clean (110) surface of molybdenum, reacted CO2 (split into O (on Mo) and CO (on Mo)), coverage 0.89 × 10¹⁴ cm⁻² by r2SCAN on r2SCAN+rVV10 geometries (remark: other products may be lower) → work function Φ of the adsorbate/substrate system 4.84 eV
clean (0001) surface of ruthenium, reacted O2 (split into 2 × O (on Ru)), coverage 0.99 × 10¹⁴ cm⁻² by r2SCAN on r2SCAN+rVV10 geometries (remark: other products may be lower) → work function Φ of the adsorbate/substrate system 5.20 eV